bixbyite In2O3 [Ia-3], C on O's site next to Sn on In's site, charge 0, C1 symmetry, local vibrational mode: the only one by HSE06 at r2SCAN's lattice (remark: its lab check passed, but had no case like this) -> harmonic frequency 746 cm-1
reaction Ru(CH2CHCHCH2)(PhEt)* → Ru(CH2CHCHCH2)* + PhEt* on Ru(10-15) precovered with 11.8 H per nm², 1.69 nm² cell, PhEt: ethylbenzene by harmonic transition-state theory on rev-vdW-DF2 (remark: this method missed its lab check on clean surfaces' barriers; may be too fast, as any rise to the separated fragments isn't counted) -> log10 of the unblocked reaction probability per gas-surface encounter at 300 °C (no blocking by the layer) 0.0
electron-induced ion-pair dissociation of gaseous Fe(CO)4(N2) into N2⁺ and Fe(CO)4⁻ by ωB97M-V//ωB97X-D3(BJ) (remark: not checked against measurements; the double hybrid and the other functionals disagree) -> thermodynamic energy threshold E_thr at 0 K 14.39 eV
zinc-blende CdTe [F-43m], Nb on Cd's site, net spin 1 μB at charge +2 and 2 μB at charge +1 by DD-r2SCAN -> offset ΔQ of the potential energy curve minima for charge states +2 and +1 2.98 amu^½ Å, maximum ionic displacement between the +2 and +1 charge states 0.08 Å
bare Cu(111), surface Cu atom (bonded to 9 Cu, and to W of the adsorbate; 0.1 Å below the adsorbate-free surface's top heavy atom) beside reacted WO2Cl2 (split into ClO2W (on Cu) and Cl (on Cu)), coverage 1.14 per nm² by RPBE ΔSCF on r2SCAN+rVV10 geometries (remark: its lab check passed, but had no case like this; other products may be lower) -> Cu 2p3/2 BE (vs. E_F, one-point calibration to experiment) 933.10 eV, Cu 2p3/2 BE shift from the substrate signal 0.29 eV
single H atom interacting with a perfect free-standing monolayer of 1H-MoS2, position: landing site by rev-vdW-DF2 on r2SCAN+rVV10 geometries -> M_tot (spin) 1 Bohr magnetons
reactant-side complex (gas-phase protolysis, Zr(CH3O)3Cl + CH3OH → Zr(CH3O)4 + HCl), singlet spin state by PBE0-D3(BJ)//ωB97X-D3(BJ) (remark: not checked against measurements) -> relative enthalpy ΔH at 298 K (isolated reactants taken as zero) -49.9 kJ/mol
PF2(a) → PF(a) + F(a) on the Pt(111) facet by harmonic transition-state theory on r2SCAN+rVV10//rev-vdW-DF2 (remark: the same calculation in rev-vdW-DF2 missed its lab check on barriers) -> log10(k_1/s⁻¹), forward step, T = 200 °C 0.9, log10(k_1/s⁻¹), forward step, T = 300 °C 3.0, log10(k_1/s⁻¹), forward step, T = 400 °C 4.4, log10(k_rev/s⁻¹) at 300 °C, per site at unit coverages 10.1
reaction Si2H6* → 2 SiH3* on Si-terminated CoSi2(111) precovered with 0.7 iPr-dad per nm², 1.49 nm² cell, iPr-dad: 1,4-diisopropyl-1,4-diazabutadiene by harmonic transition-state theory on RPBE//rev-vdW-DF2 (remark: the reactant is unbound in this method, so this means little) -> log10(k_1/s⁻¹), forward step, T = 200 °C 1.1, log10(k_1/s⁻¹), forward step, T = 300 °C 2.9, log10(k_1/s⁻¹), forward step, T = 400 °C 4.2
gallium at the Σ13 (510)[001] symmetric tilt boundary of body-centered cubic Mo, optimal segregation site, A = 0.76 nm² per solute atom by DFT-r2SCAN -> shortest Ga-Mo distance from the solute 2.55 Å, Q_Bader(Ga solute) -0.36 e, Voronoi cell volume of the Ga solute 15.8 Å^3
N_O in amorphous Ga-Zn oxide (Ga:Zn = 1:2), on a fourfold O site with Ga (1.89, 1.95 Å) and Zn (2.09, 2.15 Å) neighbors in the pristine host, Fermi energy at the conduction band edge, with respect to ½N2 and ½O2 by DFT-HSE06 (remark: a learned potential made the glass; not checked against measurements, and a related check on crystals missed; one site in one model; may include the glass's own relaxation) -> E_f (q = +1) 4.91 eV, E_f (q = -1) 3.09 eV
reaction AlH(CH3)2* → AlH(CH3)* + CH3* on Al-terminated γ-TiAl(110) precovered with 7.3 I per nm², surface cell area 1.37 nm² by harmonic transition-state theory on r2SCAN+rVV10//rev-vdW-DF2 (remark: the same calculation in rev-vdW-DF2 missed its lab check on clean surfaces' barriers; the layer has a lower arrangement that the search missed; the barrier may be too high, as the path starts above the reactants' lowest state; the surface itself rearranges; counts from the reactant's rearranged layer; the top may be too high, as its layer is in a higher form than the reactant's; the search may have missed a lower arrangement of the layer; may include a further rebuilding of the surface; any barrier to entering the layer is left out; no saddle was found on the path; the slab's lower magnetic state isn't used) -> log10 of the unblocked reaction probability per gas-surface encounter at 300 °C (no blocking by the layer) -4.2
hexagonal La2O3, N_{O}-Al_{La} pair, lowest-energy configuration for each charge state by DD-r2SCAN (remark: not checked against measurements) -> trace of the relaxation volume tensor for q = +2, E_F at the VBM -0.8 Å^3, relaxation volume ΔV_rel of the +2 charge state, Fermi energy at the conduction band edge 0.2 Å^3
HfO2:(La,Ta) in the polar Pca2₁ phase, on 6.25% and 6.25% of cation sites respectively, (001) layer under equibiaxial strain of 0%, one Hf28La2Ta2O64 special quasi-random cell, domain-wall-free polarization reversal through the tetragonal phase by DFT (LDA) (remark: not checked against measurements; the tetragonal structure is distorted) -> transition-state energy for polarization switching, relative to the initial polar state 52.6 meV per formula unit, total energy change on polarization reversal with the dopant configuration frozen -6.2 meV per formula unit, P_s = ΔP/2 along the c axis 54.2 μC cm⁻²
reaction Al(dmap)(CH3)2* → Al(dmap)(CH3)* + CH3* on Al/Cu-terminated θ-CuAl2(101), dmap: 1-dimethylamino-2-propoxide by RPBE//rev-vdW-DF2 (remark: this method puts whole depositions too far uphill) -> reaction energy E_rxn, non-interacting separate adsorbates -0.32 eV
rutile SnO2 [P42/mnm], Mn on Sn's site, charge -1, spin 2, about C2h symmetry, nucleus: Sn with 6 O at 2.04 to 2.08 Å, 3.69 Å from the atom with the most spin, mean of 4 alike by r2SCAN on HSE06 geometries -> N↑ − N↓ in the atom's Voronoi cell 0.004 electrons
amorphous indium gallium oxide with an atomic In:Ga ratio of 1:2, Ga atom (bonded to 5 O at 1.83 to 2.00 Å), non-defective cell, melt-quench realization 4 by LAK on r2SCAN geometries (remark: such values missed their lab check; a learned potential made the glass) -> C_Q(⁷¹Ga) -14.0 MHz
H3O⁺-mediated Ti–O bond hydrolysis in Ti(OH)2F–OTi(OH)3 (TiO2 cluster model) in aqueous solution, extra explicit H2O: 3, etchant: 1 mol/L, reaction type: hydrolysis by B3LYP-D4/C-PCM (remark: this method missed its lab check; the metal has fewer neighbors than in many solids, so may react far more easily than its film; the metal may hold too few waters; ωB97M-V's barriers on metals are below measured ones; forms with a further bridge, which can be much lower, were left out) -> ΔG at 25 °C from the lower to the upper of the two points defining the ωB97M-V barrier 38.0 kJ/mol
bare cubic TaN(100), distorted, F atom (bonded to Si, and to Ta of the surface; one of 3 alike) of intact adsorbed SiF4, coverage 0.65 per nm² by RPBE ΔSCF on r2SCAN+rVV10 geometries (remark: its lab check passed, but had no case like this; the thin slab distorts; the surface is metastable, as it has a lower form; partly dissociated, with a bond stretched by over 18%; the slab is probably too thin, so it may be 0.4 eV off) -> F 1s BE (vs. E_F, one-point calibration to experiment) 685.72 eV
amorphous HfO2 surface with OH at an areal density of 6.7 nm⁻², N atom (in C4H12HfN2; bonded to 2 C and Hf) of the adsorbed product of the step O-H* + O-Hf(NMe2)3* → (O)2Hf(NMe2)2* + HNMe2 (earlier: Hf(NMe2)4 binds at O-H and loses NMe2 as HNMe2), adsorption density 0.84 nm⁻² by r2SCAN+rVV10 (remark: one small patch, and a learned potential made the glass; the product may have lower forms) -> shortest N-C bond distance 1.45 Å, largest bond length d(N–C) 1.46 Å, d(N–Hf) 2.04 Å, vertical distance above the highest heavy atom of the adsorbate-free surface 0.9 Å
O vacancy with added H near the interface of SiO2 on Si0.75Ge0.25(001) strained to Si, within non-crystalline SiO2, 5.6 Å from interface no. 1 by HISS (remark: one site in one model; one charge is only metastable; the same calculation in HSE06 missed its lab check) -> thermodynamic charge-state transition energy (0/-1) from the valence band top of Si0.75Ge0.25 1.92 eV
the reaction RhCp(CO)2* → RhCp(CO)* + CO* on Rh(211) precovered with 1.7 (Cp) per nm², 1.78 nm² cell by harmonic transition-state theory on RPBE//rev-vdW-DF2 (remark: the layer rearranges into a higher form than its reference, and a lower one may exist; an adsorbate's ring lies on the surface, and has nearly left its metal; the search may have missed a lower arrangement of the layer; may be too fast, as any rise to the separated fragments isn't counted) -> log10(k_1/s⁻¹), forward step, T = 200 °C 11.0, log10(k_1/s⁻¹), forward step, T = 300 °C 11.4, log10(k_1/s⁻¹), forward step, T = 400 °C 11.6
adsorbate-free Co(0001), Cl atom (bonded to Al, and to Co of the surface; one of 3 alike) of intact adsorbed AlCl3, adsorption density 1.19 nm⁻² by RPBE ΔSCF on r2SCAN+rVV10 geometries (remark: its lab check passed, but had no case like this; at best metastable, as a reacted form is lower) -> Cl 2p3/2 BE (vs. E_F, one-point calibration to experiment) 198.66 eV
wurtzite GaN doped with 33.3% Lu on the cation sites, biaxially strained (+2%) (0001) film, single Ga32Lu16N48 SQS, coherent polarization reversal through the layered hexagonal phase by DFT-PBEsol (remark: not checked against measurements) -> transition-state energy for polarization switching, relative to the initial polar state 232.5 meV per formula unit, total energy change on polarization reversal with the dopant configuration frozen 1.2 meV per formula unit, P_s = ΔP/2 along the c axis 100.8 μC cm⁻²
vacant O site near the junction of SiO2 with the (001) surface of Ge, 0.5 Å into the amorphous SiO2 from interface 1, total charge 0, reaction: Si-Ge + H2 → Si-H + H-Ge by RPBE (remark: one path at one site in one model; an end point may not be fully relaxed; may include a change elsewhere in the stack; more than one step, with one saddle converged; not checked against measurements) -> ΔE_TS vs. neutral site + H2(g) 2.30 eV
the first intermediate in the aqueous cleavage of the Si-O bond of Si(OH)2F-OSi(OH)3 (a cluster model of SiO2) by H3PO4, 6 further explicit waters, etchant at 1 mol/L, associative path; at this point: adduct by B3LYP-D4/C-PCM -> distance between the central Si and the leaving O 1.637 Å
SiO2 (amorphous, dried, strained and exposed Si, free OH: 1.4/nm²), surface Si atom (bonded to 4 O, and to O of the adsorbate; 1.5 Å below the adsorbate-free surface's top heavy atom) beside intact adsorbed O3, adsorption density 0.69 nm⁻² by HSE06 ΔSCF on r2SCAN+rVV10 geometries (remark: its lab check passed, but had no case like this; one small patch, and a learned potential made the glass; the surface is metastable, as it has a lower form; less sure, as electrons probably drifted into a level that the hole pulls down) -> E_B(Si 2p3/2) (adsorbate-free surface E_vac = 0, calibrated to one experimental line) 109.70 eV, Si 2p3/2 BE shift from the substrate signal 0.84 eV
CuAu-ordered GaAlAs2 [P-4m2], Re on Al's site, an ordered alloy, with the pure elements as reservoirs by r2SCAN with HSE06 band edges (remark: not checked against measurements) -> E_form (E_F at midgap) 3.62 eV, energetically most favorable charge state, Fermi level halfway between VBM and CBM 0.00 e
a-InGaZnO4, Ga atom (neighbours O at 1.83, 1.86 and 1.88 Å; H at 1.56 Å; nearest metal Ga at 2.93 Å; 1.56 Å from the defect) at an O vacancy holding one H (charge -1; as H on metal; the missing O was bonded to 1 In, 2 Ga and 1 Zn; nearest metals Ga at 1.5 Å, Zn at 1.7 Å, In at 2.4 Å, Ga at 2.5 Å and Ga at 2.9 Å) by LAK ΔSCF on r2SCAN geometries (remark: not checked against measurements; a learned potential made the glass; it may ionize in a larger cell; metals trap two of the electrons, and in HSE06 such forms are almost never as stable as charge +1; without the cell's charged background, about 0.2 eV higher per unit of positive charge) -> ΔE_B(Ga 2p) with respect to the pristine-film Ga average -0.67 eV
N_O with added H near the a-Al2O3/a-InGaZnO4 interface, within non-crystalline InGaZnO4, 2.7 Å from interface no. 2 by DFT-HSE06 (remark: one site in one model; the defect moves or rebonds away from this site; an unsure charge correction; the passivant doesn't stay bonded at the defect; a nearby site is lower; a lower state of another sort isn't counted; includes a wider rearrangement of the stack; not checked against measurements) -> H dissociation energy to interstitial H 4.7 Å into a-InGaZnO4, E_F at the VBM of a-InGaZnO4 -0.84 eV, H dissociation energy to interstitial H 4.7 Å into a-InGaZnO4, E_F at mid-gap of a-InGaZnO4 -0.84 eV
amorphous indium zinc oxide with an atomic In:Zn ratio of 2:1, In atom (bonded to 6 O; 3.32 Å from the defect) at interstitial H (charge -1; as H on metal; nearest metals Zn at 1.7 Å, In at 1.9 Å, In at 2.7 Å, In at 3.1 Å and In at 3.2 Å) by HSE06 on r2SCAN geometries (remark: such values missed their lab check, which had only other elements; a learned potential made the glass; usually not the lowest form at this charge) -> ¹¹⁵In quadrupolar coupling constant C_Q 264 MHz
MgZnSe2 [P-4m2], K on Zn's site, an ordered alloy by DD-RSH-CAM (remark: a lower state may be missing; a charge may not be stable; this method missed its lab check on levels) -> E_ZPL (electron capture, initial charge 0) 2.88 eV, lattice reorganization energy λ (e⁻ capture, initial q = 0) 0.44 eV, avg. phonon energy (e⁻ capture at q = 0) 27 meV, lower bound on the electron–phonon coupling strength (Huang–Rhys S) for electron capture at defect charge 0 16.5, classical barrier height E_b for radiationless electron capture at defect charge 0 3.34 eV, emission peak energy for radiative electron capture in charge state 0 2.44 eV